DFT results

Neutral antisite tin on the yttrium sublattice (Sn_{Y}) in tetragonal Mg2YSnN (space group P4/mmm) (supercell size: 30 atoms) was studied in DFT-PBEsol, where its electronic density of states near the Fermi level (within about 0.4 eV) equals 0.158 states/eV per atom.

Within DFT-r2SCAN, tetragonal MnFe9CoPt (space group P4mm) is found to have an electronic density of states near the Fermi level (within about 0.4 eV) of 0.586 states/eV per atom, a spin polarisation near the Fermi level of -53.06 % and a maximum atom-resolved spin moment of 3.343 μB.